Computed values

- BCa2Ni6Si (R-3m): r²SCAN spectral width of the indefinite-permittivity range 0.00 eV, average interband ε₂ between 800 and 2500 nm 47
- CuGa5Hf (P4/mmm): r²SCAN spectral width of the indefinite-permittivity range 0.00 eV, average interband ε₂ between 800 and 2500 nm 53
- Ag2Ca4Pd3 (C2/m): r²SCAN spectral width of the indefinite-permittivity range 0.00 eV, average interband ε₂ between 800 and 2500 nm 27
- BaBiRh2Sb (P21/m): r²SCAN spectral width of the indefinite-permittivity range 0.00 eV, average interband ε₂ between 800 and 2500 nm 35
- BaMgZn2Al (I4mm): r²SCAN spectral width of the indefinite-permittivity range 0.00 eV, average interband ε₂ between 800 and 2500 nm 35
- BiIn12Sn6 (R-3m): r²SCAN spectral width of the indefinite-permittivity range 0.00 eV, average interband ε₂ between 800 and 2500 nm 97
- RuSe2Zr6 (P-62m): r²SCAN spectral width of the indefinite-permittivity range 0.00 eV, average interband ε₂ between 800 and 2500 nm 42
- Rh5W3 (Cmmm): r²SCAN spectral width of the indefinite-permittivity range 0.00 eV, average interband ε₂ between 800 and 2500 nm 69
- MoPtRhV (Pmmm): r²SCAN spectral width of the indefinite-permittivity range 0.00 eV, average interband ε₂ between 800 and 2500 nm 40
- AgMg11Sr (C2/m): r²SCAN spectral width of the indefinite-permittivity range 0.00 eV, average interband ε₂ between 800 and 2500 nm 55
- WPt3Zn2 (P4/mmm): r²SCAN spectral width of the indefinite-permittivity range 0.00 eV, average interband ε₂ between 800 and 2500 nm 34
- AlNi5Sb (P4/mmm): r²SCAN spectral width of the indefinite-permittivity range 0.00 eV, average interband ε₂ between 800 and 2500 nm 65
- La2MgAu4Ga3 (P-4m2): r²SCAN spectral width of the indefinite-permittivity range 0.00 eV, average interband ε₂ between 800 and 2500 nm 34
- Ba3CaTe8Y3 (R-3m): r2SCAN+rVV10 spectral width of the indefinite-permittivity range 0.00 eV, average interband ε₂ between 800 and 2500 nm 0.41
- Mg6IrZn5 (P2/m): r²SCAN spectral width of the indefinite-permittivity range 0.00 eV, average interband ε₂ between 800 and 2500 nm 68
- Pt4Si2Y3 (C2/m): r²SCAN spectral width of the indefinite-permittivity range 0.00 eV, average interband ε₂ between 800 and 2500 nm 41
- Ga5InZn (P4/mmm): r²SCAN spectral width of the indefinite-permittivity range 0.00 eV, average interband ε₂ between 800 and 2500 nm 93
- N5Zr4 (I4/m): r²SCAN spectral width of the indefinite-permittivity range 0.00 eV, average interband ε₂ between 800 and 2500 nm 7.4
- AgBi2O8Te (C2/m): r²SCAN spectral width of the indefinite-permittivity range 0.00 eV, average interband ε₂ between 800 and 2500 nm 9.8
- CuLaZn (Pmma): r²SCAN spectral width of the indefinite-permittivity range 0.00 eV, average interband ε₂ between 800 and 2500 nm 50
- Au4CaMgSn2 (R-3m): r²SCAN spectral width of the indefinite-permittivity range 0.00 eV, average interband ε₂ between 800 and 2500 nm 60
- AsCaPt3 (I4mm): r²SCAN spectral width of the indefinite-permittivity range 0.00 eV, average interband ε₂ between 800 and 2500 nm 35
- mercury(I) hydride (Fddd): r2SCAN+rVV10 spectral width of the indefinite-permittivity range 1.65 eV, average interband ε₂ between 800 and 2500 nm 7.1
- Hf3NbZn12 (P4/mmm): r²SCAN spectral width of the indefinite-permittivity range 0.00 eV, average interband ε₂ between 800 and 2500 nm 27
- AgCa3Mg (P21/m): r²SCAN spectral width of the indefinite-permittivity range 0.00 eV, average interband ε₂ between 800 and 2500 nm 34
- AgScY2 (Imm2): r²SCAN spectral width of the indefinite-permittivity range 0.00 eV, average interband ε₂ between 800 and 2500 nm 33
- Ga3GePd2Y3 (P-62m): r²SCAN spectral width of the indefinite-permittivity range 0.00 eV, average interband ε₂ between 800 and 2500 nm 37
- Al4Au5 (Immm): r²SCAN spectral width of the indefinite-permittivity range 0.00 eV, average interband ε₂ between 800 and 2500 nm 51
- In2RuY4 (C2/m): r²SCAN spectral width of the indefinite-permittivity range 0.00 eV, average interband ε₂ between 800 and 2500 nm 33
- CuZn3Zr2 (P63/mmc): r²SCAN spectral width of the indefinite-permittivity range 0.00 eV, average interband ε₂ between 800 and 2500 nm 42
- Ba2GaPt (P21/m): r²SCAN spectral width of the indefinite-permittivity range 0.00 eV, average interband ε₂ between 800 and 2500 nm 25
- Ag3Al4Ca2Ga (P-4m2): r²SCAN spectral width of the indefinite-permittivity range 0.00 eV, average interband ε₂ between 800 and 2500 nm 30